{"formula": "Nb4AuB2S", "sg": "P-6m2", "xc": "r2SCAN", "N(E_F) with SOC [per eV per atom]": 0.48}
{"formula": "Zn₄AgPt₁₅", "sg": "P4/mmm, tetragonal", "xc": "r2SCAN", "N(E_F) with SOC [per eV per atom]": 0.89}